First-principles data

Crystal	Method	Remark	Result
SrAs(10-10)/SrBi2O4(100) interface	r2SCAN+rVV10	-	work of separation 0.77 J/m²; shortest distance across 2.51 Å; interface dipole 0.14 eV
I-42m Cu2HgSiTe4(001) on Fd-3m Ge(100)	r2SCAN+rVV10	-	work of separation 0.85 J/m²; shortest distance across 2.34 Å; interface dipole -0.28 eV
TiO2(100) [P42/mnm]/Zn2V2O7(111) interface	r2SCAN+rVV10	-	work of separation 1.22 J/m²; shortest distance across 1.96 Å; interface dipole 0.44 eV
CsS(011)/CaMg2Sb2(0001) interface	r2SCAN+rVV10	-	work of separation 0.30 J/m²; shortest distance across 2.68 Å; interface dipole -1.88 eV
AlInP2(100) [zincblende (110)]/Ge(110) interface	r2SCAN+rVV10	-	work of separation 2.25 J/m²; shortest distance across 2.36 Å; interface dipole -0.16 eV
CoSn(0001)/MoSi2(110) interface	r2SCAN+rVV10	-	work of separation 4.28 J/m²; shortest distance across 2.34 Å; contact potential 0.56 eV
NiSi2(111)/Cd(0001) interface	r2SCAN+rVV10	-	work of separation 1.27 J/m²; work of adhesion (at most twice the metal's surface energy) 0.92 J/m²; contact angle 0 degrees; spacing 2.54 Å
K-terminated KMgF3(001)/Ta(110) interface	r2SCAN+rVV10	this method failed a lab check: a work of adhesion's change between two substrates	work of separation 0.29 J/m²; work of adhesion (at most twice the metal's surface energy) 0.29 J/m²; contact angle 154 degrees
Im-3m Ta(110) on Imma MgB7(010)	r2SCAN+rVV10	this method failed a lab check: work of separation	work of separation 2.69 J/m²
SnO2(100)/Zn3P2(100) interface	r2SCAN+rVV10	-	work of separation 1.29 J/m²; shortest distance across 1.70 Å; interface dipole 0.94 eV
Cc Cu2GeSe3(010) on Fm-3m AgCl(110)	r2SCAN+rVV10	-	work of separation 0.76 J/m²; shortest distance across 2.42 Å; interface dipole -0.16 eV
MgAu(111)/trigonal Pr2O3(0001) interface	r2SCAN+rVV10	this method failed a lab check: work of separation	work of separation 1.25 J/m²